Calculated properties

When orthorhombic Nb3RhC [No. 63] is calculated with r2SCAN, the mean atomic volume is 15 A^3/atom. When rhombohedral K8H3Cl4F [No. 166] is calculated with r²SCAN+rVV10, the mean atomic volume is 26 A^3/atom.